With PBEsol+D3, we obtain for BaK2Se4Si [I-42m, no. 121] an electron effective mass of 0.26 electron masses.
With optPBE-vdW, we obtain for C10H8Cl2F2N2Pt [P-1, no. 2] an electron effective mass of 2.56 electron masses.
Calculations on MoO8V2 [Cmm2, no. 35] (ε_[100] = -0.75%, uniaxial) with PBEsol yield an electron effective mass of 0.98 electron masses.
Calculations on C10H8BrNO2S [P-1, no. 2] with HISS yield an electron effective mass of 1.76 electron masses.
With r2SCAN, we obtain for F6ReSn [R-3, no. 148] (same cell size and shape as PbReF6) an electron effective mass of 1.98 electron masses.
With r2SCAN+D3(BJ), we obtain for SnPt2Se6 [C2/m] (-0.5% uniaxial strain along [010]) an electron effective mass of 0.42 electron masses.
Calculations on CF2OS [P2_1/c, no. 14] (-1.5% biaxial strain parallel to (010)) with rVV10 yield an electron effective mass of 3.32 electron masses.
With HSE06+D3(BJ), we obtain for C8H18N4O6 [P2_1/c, no. 14] an electron effective mass of 4.44 electron masses.
With SOGGA11, we obtain for Br3CF3Ge [C2/m, no. 12] (same cell size and shape as CCl3F3Ge) an electron effective mass of 1.91 electron masses.
Calculations on Al3LaO9Y2 [Cm, no. 8] with mBJ (remark: doubtful) yield an electron effective mass of 6.19 electron masses.
With LDA, we obtain for Se2W [P-6m2, no. 187] (under an applied pressure of 2 GPa) an electron effective mass of 0.46 electron masses.
Calculations on C10H10Cl4N2Pt [C2/m, no. 12] (under an applied pressure of 6 GPa) with r2SCAN+rVV10+SOC yield an electron effective mass of 1.88 electron masses.
Calculations on Cs2RbTl3I6 [C2/m] with PBEsol yield an electron effective mass of 0.41 electron masses.
Calculations on NaSrHgBi [F-43m] (-4.5% biaxial strain in the (001) plane, other dimensions held) with PBEsol (remark: doubtful: the gap is so narrow that the bands may be inverted) yield an electron effective mass of 0.27 electron masses.
With PBEsol, we obtain for CdGe3Se2Te2 [R3m, no. 160] (remark: doubtful: the gap is so narrow that the bands may be inverted) an electron effective mass of 0.12 electron masses.
Calculations on Hg2Mg3S4Se2Zn [P1, no. 1] with AM05 yield an electron effective mass of 0.18 electron masses.
With r2SCAN-L, we obtain for CO2 [Pbcn, no. 60] (under an applied pressure of 4.5 GPa) an electron effective mass of 0.81 electron masses.
With optB88-vdW, we obtain for InBN2 [R3m] an electron effective mass of 0.16 electron masses.
With PBEsol, we obtain for GaLi3N2 [Ia-3, no. 206] an electron effective mass of 0.34 electron masses.
With MVS, we obtain for γ-nitrogen (N) (under an applied pressure of 2 GPa) an electron effective mass of 1.05 electron masses.
With PBEsol, we obtain for Ga4Nb3O16Ta [C2, no. 5] (ε = -3.6% along [001], all other strain components zero) an electron effective mass of 1.19 electron masses.
With r2SCAN, we obtain for 15R-SZn an electron effective mass of 0.20 electron masses. In the lab, SZn (phase not stated) shows an electron mass of 0.28 m_e (at Γ).
Calculations on Al2O6SnSr [R32, no. 155] with mBJ yield an electron effective mass of 0.42 electron masses.
Calculations on Li7O6Ta [R3, no. 146] with PBEsol (remark: doubtful: two programs disagree under PBEsol) yield an electron effective mass of 2.40 electron masses.